compound  symmetry  system  method  remark  result
Be2SrNa2F8  R-3m  +1.2% [11-20]/[1-100] shear strain  HSE06  -  electron band mass 0.56 m_0
Ba2MgSeO6  Fm-3m  -  HSE06  -  theoretical band gap 2.60 eV
xenon dichloride (XeCl2)  I4/mmm  -  r2SCAN+D4  doubtful  electron band mass 1.00 m_0
SnPbMgTe3  P3m1  [0001] axis strained uniaxially by +1.5%  HSE06  -  cell parameter a 4.417 Å; c 11.06 Å; crystal density 6.515 g/cc; avg. NN distance r_NN 3.100 Å; minimum first-shell distance around Pb 3.219 Å; d_max from Pb to its first coordination shell 3.281 Å